* Ir2Ag2O5 (P2/m): r2SCAN energy of formation -0.7 eV per atom
* Mo3S7 (C2): r2SCAN+rVV10 energy of formation -0.9 eV per atom
* PtN8O22 (P-3), spin polarization neglected: r2SCAN+rVV10 energy of formation -0.3 eV per atom
* Ta2MgN4 (Fd-3m): r2SCAN energy of formation -1.3 eV per atom
* Sb3Te5 (C2/m): r2SCAN+rVV10 energy of formation -0.1 eV per atom
* SmCo4B4 (P42/n): r2SCAN energy of formation -0.4 eV per atom
* Cr2TiNb16VO14 (P4/mmm): r2SCAN energy of formation -1.8 eV per atom
* NiV2SbPo (P-6m2): r2SCAN energy of formation -0.1 eV per atom
* Ir25Mn3 (R3): r2SCAN energy of formation -0.1 eV per atom
* InScS2 (P63/mmc): r2SCAN energy of formation -1.5 eV per atom
* TaCuF8 (P21212): r2SCAN+rVV10 energy of formation -2.8 eV per atom
* YSc2Ge (P21/c): r2SCAN energy of formation -0.6 eV per atom
* (H3O)Fe2O(AsF6)3F2 (C2/m): r2SCAN+U+rVV10 energy of formation -2.1 eV per atom
* Al3YSe6 (C2/c): r2SCAN+rVV10 energy of formation -1.3 eV per atom
* FeCuBaO3 (Ima2): r2SCAN+U energy of formation -1.9 eV per atom
* Ca3Sb (P42/n): r2SCAN energy of formation -0.8 eV per atom
* α-Bi2O3 (P21/c): r2SCAN energy of formation -1.3 eV per atom [observed: formation enthalpy = -573.9 kJ/mol]
* Li5Fe3Co2RuAs6 (Pmm2): r2SCAN energy of formation -0.4 eV per atom
* RuBiO5 (R-3c): r2SCAN+rVV10 energy of formation -0.8 eV per atom
* ZrNiSe5 (Pnma): r2SCAN+rVV10 energy of formation -0.7 eV per atom
* PaRbS3 (I4/mcm): HSEsol energy of formation -1.7 eV per atom
* WIn2O3 (P-1): r2SCAN energy of formation -1.5 eV per atom
* GeSe2 (Pmc21), spin polarization neglected: r2SCAN+rVV10 energy of formation -0.3 eV per atom [observed: GeSe2 (phase not stated): formation enthalpy = -93.2 kJ/mol (298.15 K)]
* WIn3N5 (P63/mmc): r2SCAN energy of formation 0.1 eV per atom
* Hf2FeP (P21/m): r2SCAN energy of formation -0.7 eV per atom
* SnV2Sc2Ge (I4mm): PBEsol energy of formation -0.5 eV per atom
* Ta2ON2 (Cmc21): r2SCAN energy of formation -1.8 eV per atom
* TiN: r2SCAN energy of formation -1.9 eV per atom [observed: formation enthalpy = -338 kJ/mol, or -1.75 eV/atom (rock-salt (B1), 293 K)]
* Co5SrP3 (Cmcm): r2SCAN energy of formation -0.6 eV per atom
* InMgSiN3 (C2221): r2SCAN energy of formation -0.8 eV per atom
* Ca2SbN3 (C2/m): r2SCAN energy of formation -0.7 eV per atom
* CaAs (P63/mmc), no spin: r2SCAN energy of formation -1.3 eV per atom